First-principles data

tetragonal NaSbO₃ (space group P4/mbm); MACE-MPA-0 (machine-learned potential); formation energy per atom -1.7 eV per atom
cubic CdAs (space group Fm3̄m); PET-OMAD-S (machine-learned potential); formation energy per atom 0.1 eV per atom
paraelectric LiNbO₃ (space group R3̄c); SevenNet-0 (machine-learned potential); formation energy per atom -2.5 eV per atom; vs expt.: LiNbO3 (hexagonal, R3c): formation enthalpy -1365.2 kJ/mol (298 K)
hexagonal Ta₆AlSiC₄ (space group P6̄m2); PET-OMAD-S (machine-learned potential); formation energy per atom -0.6 eV per atom
HfMoN2O2 (space group C2/m); DFT-PBEsol; formation energy per atom -1.7 eV per atom
tetragonal HfZrTi₂O₈ (space group I4̄); SevenNet-0 (machine-learned potential); formation energy per atom -3.3 eV per atom
Zr₂InC MAX phase; DFT (LDA) (remark: doubtful: it includes the strain energy of another functional's geometry); formation energy per atom -0.8 eV per atom
tetragonal SnAs₂S₂Te₂ (space group I4̄m2); DFT-PBE; formation energy per atom 0.1 eV per atom
orthorhombic ZrTaTi₆Si₈ (space group Pmm2); DFT-r2SCAN; formation energy per atom -0.5 eV per atom
monoclinic NbMoSe₂Te₂ (space group Pm); DFT-PBE (remark: doubtful: it includes the strain energy of another functional's geometry); formation energy per atom -0.5 eV per atom
tetragonal Rb₂PbCdCl₆ (space group P4/mmm); PW91 (remark: doubtful: it includes the strain energy of another functional's geometry); formation energy per atom -1.5 eV per atom
rhombohedral BePbSSe (space group R3m); DFT-PBEsol; formation energy per atom -0.5 eV per atom